| Crystal | Space group | System | Method | Remark | Result |
|---|---|---|---|---|---|
| Y2GaN3 | R3 | - | GGA-PBE | doubtful: it includes the strain energy of another functional's geometry | formation enthalpy -1.25 eV atom⁻¹ |
| Ge2Sb2Se5 | P-3m1 | 2D sheet, 2 ML | HSE06@PBE | - | calculated band-gap energy 0.55 eV |
| Sb4S3Se3 | Pmn2_1 | 2D sheet, 2 ML | PBE+D3(BJ) | - | directionally averaged hole effective mass (harmonic mean) 0.605 m_e |
| InGaSe2 | P-3m1 | - | r²SCAN+D3(BJ) | - | CBM effective mass 0.12 m_e |